Calculated properties

Compound & Symmetry & Functional & Energy of formation [eV per atom] & lab value \\
\hline
B20 MnSi & P2_13, no. 198 & DFT (PBE) & -0.5 & formation enthalpy -14.48 kcal/mol (298 K) \\